First-principles data

| formula | symmetry | case | theory | remark | result |
|---|---|---|---|---|---|
| V<sub>6</sub>Mo<sub>3</sub>TiCr<sub>2</sub> | Immm, #71 | - | DFT-LDA | - | electronic density of states near the Fermi level (within about 0.4 eV) 1.173 states/eV per atom |
| LaZrSbO<sub>6</sub> | P312, #149 | - | r²SCAN+D3(BJ)-ATM | doubtful | orientationally averaged effective hole mass (harmonic average) 2.109 m0 |
| NbAs2 | C2/m | +1.5% biaxial strain in the (100) plane | GGA-PBEsol | - | min. optical phonon freq. at Γ (imag. as negative) 126.5 cm-1 |
| Ta<sub>2</sub>W<sub>2</sub>Ti | C2/m, #12 | - | PET-MAD-S 1.6 (machine-learned potential) | without LO-TO splitting | highest Γ-point phonon frequency 197 cm-1 |
| Pt<sub>3</sub>Cu<sub>2</sub> | R-3m, #166 | under an applied pressure of 16 GPa | r²SCAN | - | volume change -5.852 % |
| CsNaCdSnS<sub>4</sub> | I-4, #82 | - | PET-OMAD-S (machine-learned potential) | - | min. optical phonon freq. at Γ (imag. as negative) 49.61 cm-1 |
| ramsdellite-type titanium dioxide | - | - | r²SCAN | - | longest center-to-vertex distance in the O coordination polyhedron 2.101 Å |
| Ti<sub>3</sub>WO<sub>8</sub> | Immm, #71 | - | GGA-PBEsol | doubtful | cell volume per atom 10.6 Å³ per atom |
| TiW<sub>2</sub>N<sub>3</sub> | Cm, #8 | - | r²SCAN | - | electron-phonon coupling constant λ 0.478; mean free path l<sub>e</sub> of conduction electrons at room temperature 5.807 nm |
| ordered Ba<sub>0.5</sub>Sr<sub>1.5</sub>MgAs<sub>2</sub> | Cm, #8 | - | r²SCAN | - | mass density 4.157 g/cm³; nearest-neighbor distance averaged over all atoms 2.869 Å; lattice constant a 16.71 Å; lattice constant b 4.469 Å; c-axis lattice parameter 8.010 Å; lattice angle β of the conventional cell 90.73 ° |
| LaNi<sub>2</sub>Ge | R-3m, #166 | - | HISS | doubtful: the average over energy may be far from the value at the Fermi level itself, and can even change the other way | electronic density of states near the Fermi level (within about 0.2 eV) 0.464 states/eV per atom |
| NbTa<sub>2</sub>W<sub>3</sub> | P4/mmm, #123 | - | PET-MAD-S 1.6 (machine-learned potential) | without LO-TO splitting | highest Γ-point phonon frequency 205 cm-1 |
| MgCu2Te2 | R-3m | - | HSE | - | cell volume per atom 22.3 Å³ per atom |
| CdAs<sub>2</sub> (cadmium diarsenide) | I4<sub>1</sub>22, #98 | +1.6% strain along the [001] axis, no transverse cell relaxation | HSE | - | calculated direct band gap 1.422 eV; strain-induced change in total energy 1.842 meV atom⁻¹; uniaxial stress (+ tensile, − compressive) 1.413 GPa |
| BeHg<sub>4</sub>Se<sub>5</sub> | I-4, #82 | - | N12 | - | formation energy -0.25 eV per atom |
| Hf<sub>2</sub>SnVO<sub>8</sub> | Cmm2, #35 | - | LAK | - | net magnetization 0.08 μB per atom |